First-principles data

Formula & Space group & Method & Remark & Formation energy from the elements [eV atom⁻¹] \\
\hline
tetragonal Ba2In2O5 & I-42m & HSE06 & doubtful: it includes the strain energy of another functional's geometry & -2.04 \\
ZrTiN2 & R-3m & OFR2 & - & -1.94 \\
tetragonal ScTaTi2P2 & I4mm & r2SCAN+rVV10 & - & -1.09 \\
Ti4InC2Se & P-6m2 & AM05 & - & -0.94 \\
cubic MgZrPdAl & F-43m & PBEsol & - & -0.48 \\
trigonal Rh3Zn2Sb & P-3m1 & r2SCAN+SOC & - & -0.47 \\
cubic AlPtCu4 & F-43m & PET-OMAD-S (machine-learned potential) & - & -0.18 \\
tetragonal Hf2ZrC3 & I4/mmm & BEEF-vdW & - & -0.98 \\